Calculated properties

formula; space group; case; method; result
LaThH4; I41/amd; -; r²SCAN, harmonic; "lowest optical phonon at Γ (negative if imaginary) by r2SCAN 97 cm⁻¹; highest phonon at Γ without the LO shift by r2SCAN 1153 cm⁻¹; lowest phonon among the waves that double the cell (negative if imaginary) by r2SCAN 60 cm⁻¹; most imaginary phonon (negative, or 0 if there is none) by r2SCAN 0 cm⁻¹; top of the phonon spectrum by r2SCAN 1153 cm⁻¹; mean phonon frequency by r2SCAN 662 cm⁻¹"
Mg2Pt3O8; P63mc; -; r²SCAN, harmonic; "lowest optical phonon at Γ (negative if imaginary) by r2SCAN 65 cm⁻¹; highest phonon at Γ without the LO shift by r2SCAN 674 cm⁻¹; lowest phonon among the waves that double the cell (negative if imaginary) by r2SCAN 42 cm⁻¹; most imaginary phonon (negative, or 0 if there is none) by r2SCAN 0 cm⁻¹; top of the phonon spectrum by r2SCAN 685 cm⁻¹; mean phonon frequency by r2SCAN 405 cm⁻¹"
orthorhombic BiSc₆S₄; Cmcm; -; r²SCAN, harmonic; "lowest optical phonon at Γ (negative if imaginary) by r2SCAN 47 cm⁻¹; highest phonon at Γ without the LO shift by r2SCAN 390 cm⁻¹; lowest phonon among the waves that double the cell (negative if imaginary) by r2SCAN 25 cm⁻¹; most imaginary phonon (negative, or 0 if there is none) by r2SCAN 0 cm⁻¹; top of the phonon spectrum by r2SCAN 391 cm⁻¹; mean phonon frequency by r2SCAN 212 cm⁻¹"
Co2ZnGe; Fm-3m; -; r²SCAN, harmonic; "lowest optical phonon at Γ (negative if imaginary) by r2SCAN 207 cm⁻¹; highest phonon at Γ without the LO shift by r2SCAN 249 cm⁻¹; lowest phonon among the waves that double the cell (negative if imaginary) by r2SCAN 106 cm⁻¹; most imaginary phonon (negative, or 0 if there is none) by r2SCAN 0 cm⁻¹; top of the phonon spectrum by r2SCAN 288 cm⁻¹; mean phonon frequency by r2SCAN 191 cm⁻¹"
monoclinic CsSi₂O₄(OH); C2/m; -; r²SCAN, harmonic; "lowest optical phonon at Γ (negative if imaginary) by r2SCAN 36 cm⁻¹; highest phonon at Γ without the LO shift by r2SCAN 2098 cm⁻¹; lowest phonon among the waves that double the cell (negative if imaginary) by r2SCAN 24 cm⁻¹; most imaginary phonon (negative, or 0 if there is none) by r2SCAN 0 cm⁻¹; top of the phonon spectrum by r2SCAN 2268 cm⁻¹; mean phonon frequency by r2SCAN 573 cm⁻¹"
Ba2SrSeO6; Fm-3m; -; r²SCAN+rVV10, harmonic; "lowest optical phonon at Γ (negative if imaginary) by r2SCAN 70 cm⁻¹; highest phonon at Γ without the LO shift by r2SCAN 735 cm⁻¹; lowest phonon among the waves that double the cell (negative if imaginary) by r2SCAN 79 cm⁻¹; most imaginary phonon (negative, or 0 if there is none) by r2SCAN 0 cm⁻¹; top of the phonon spectrum by r2SCAN 735 cm⁻¹; mean phonon frequency by r2SCAN 318 cm⁻¹"
orthorhombic Cs₂HfS₃; Cmcm; -; r²SCAN, harmonic; "lowest optical phonon at Γ (negative if imaginary) by r2SCAN 37 cm⁻¹; highest phonon at Γ without the LO shift by r2SCAN 393 cm⁻¹; lowest phonon among the waves that double the cell (negative if imaginary) by r2SCAN 24 cm⁻¹; most imaginary phonon (negative, or 0 if there is none) by r2SCAN 0 cm⁻¹; top of the phonon spectrum by r2SCAN 405 cm⁻¹; mean phonon frequency by r2SCAN 146 cm⁻¹"
As2TeS2; C2/m; -; r²SCAN+rVV10, harmonic; "lowest optical phonon at Γ (negative if imaginary) by r2SCAN -65 cm⁻¹; highest phonon at Γ without the LO shift by r2SCAN 331 cm⁻¹; lowest phonon among the waves that double the cell (negative if imaginary) by r2SCAN -74 cm⁻¹; most imaginary phonon (negative, or 0 if there is none) by r2SCAN -74 cm⁻¹; top of the phonon spectrum by r2SCAN 341 cm⁻¹"
hexagonal SrIr₃Ge₂; P6/mmm; -; r²SCAN, harmonic; "lowest optical phonon at Γ (negative if imaginary) by r2SCAN 75 cm⁻¹; highest phonon at Γ without the LO shift by r2SCAN 267 cm⁻¹; lowest phonon among the waves that double the cell (negative if imaginary) by r2SCAN 9 cm⁻¹; most imaginary phonon (negative, or 0 if there is none) by r2SCAN 0 cm⁻¹; top of the phonon spectrum by r2SCAN 288 cm⁻¹; mean phonon frequency by r2SCAN 140 cm⁻¹"
tetragonal Mn₅Co₃; P4/mmm; -; r²SCAN, harmonic; "lowest optical phonon at Γ (negative if imaginary) by r2SCAN 110 cm⁻¹; highest phonon at Γ without the LO shift by r2SCAN 301 cm⁻¹; lowest phonon among the waves that double the cell (negative if imaginary) by r2SCAN 57 cm⁻¹; most imaginary phonon (negative, or 0 if there is none) by r2SCAN 0 cm⁻¹; top of the phonon spectrum by r2SCAN 303 cm⁻¹; mean phonon frequency by r2SCAN 214 cm⁻¹"
tetragonal In₂GeTe; I4̄2d; -; r²SCAN+rVV10, harmonic; "lowest optical phonon at Γ (negative if imaginary) by r2SCAN 39 cm⁻¹; highest phonon at Γ without the LO shift by r2SCAN 247 cm⁻¹; lowest phonon among the waves that double the cell (negative if imaginary) by r2SCAN 31 cm⁻¹; most imaginary phonon (negative, or 0 if there is none) by r2SCAN 0 cm⁻¹; top of the phonon spectrum by r2SCAN 247 cm⁻¹; mean phonon frequency by r2SCAN 123 cm⁻¹"
orthorhombic BiInTe; Pnma; -; r²SCAN+rVV10, harmonic; "lowest optical phonon at Γ (negative if imaginary) by r2SCAN 25 cm⁻¹; highest phonon at Γ without the LO shift by r2SCAN 178 cm⁻¹; lowest phonon among the waves that double the cell (negative if imaginary) by r2SCAN 15 cm⁻¹; most imaginary phonon (negative, or 0 if there is none) by r2SCAN 0 cm⁻¹; top of the phonon spectrum by r2SCAN 178 cm⁻¹; mean phonon frequency by r2SCAN 94 cm⁻¹"
LiInSi2O6; C2/c; -; r²SCAN+rVV10, harmonic; "lowest optical phonon at Γ (negative if imaginary) by r2SCAN 102 cm⁻¹; highest phonon at Γ without the LO shift by r2SCAN 1061 cm⁻¹; lowest phonon among the waves that double the cell (negative if imaginary) by r2SCAN 42 cm⁻¹; most imaginary phonon (negative, or 0 if there is none) by r2SCAN 0 cm⁻¹; top of the phonon spectrum by r2SCAN 1158 cm⁻¹; mean phonon frequency by r2SCAN 480 cm⁻¹"
orthorhombic lithium cyanide; Pnma; -; r²SCAN, harmonic; "lowest optical phonon at Γ (negative if imaginary) by r2SCAN 57 cm⁻¹; highest phonon at Γ without the LO shift by r2SCAN 2174 cm⁻¹; lowest phonon among the waves that double the cell (negative if imaginary) by r2SCAN 30 cm⁻¹; most imaginary phonon (negative, or 0 if there is none) by r2SCAN 0 cm⁻¹; top of the phonon spectrum by r2SCAN 2174 cm⁻¹; mean phonon frequency by r2SCAN 474 cm⁻¹"
Y5Ge6; Cmmm; element: Y; r²SCAN, harmonic; "lowest optical phonon at Γ (negative if imaginary) by r2SCAN 3 cm⁻¹; highest phonon at Γ without the LO shift by r2SCAN 256 cm⁻¹; lowest phonon among the waves that double the cell (negative if imaginary) by r2SCAN -28 cm⁻¹; most imaginary phonon (negative, or 0 if there is none) by r2SCAN -28 cm⁻¹; top of the phonon spectrum by r2SCAN 263 cm⁻¹"
B2 FeCo; -; -; r²SCAN, harmonic; "lowest optical phonon at Γ (negative if imaginary) by r2SCAN 279 cm⁻¹; highest phonon at Γ without the LO shift by r2SCAN 279 cm⁻¹; lowest phonon among the waves that double the cell (negative if imaginary) by r2SCAN 187 cm⁻¹; most imaginary phonon (negative, or 0 if there is none) by r2SCAN 0 cm⁻¹; top of the phonon spectrum by r2SCAN 315 cm⁻¹; mean phonon frequency by r2SCAN 234 cm⁻¹"
tetragonal Zr₅H₈; I4/m; element: H; r²SCAN, harmonic; "lowest optical phonon at Γ (negative if imaginary) by r2SCAN 128 cm⁻¹; highest phonon at Γ without the LO shift by r2SCAN 1304 cm⁻¹; lowest phonon among the waves that double the cell (negative if imaginary) by r2SCAN 74 cm⁻¹; most imaginary phonon (negative, or 0 if there is none) by r2SCAN 0 cm⁻¹; top of the phonon spectrum by r2SCAN 1310 cm⁻¹; mean phonon frequency by r2SCAN 775 cm⁻¹"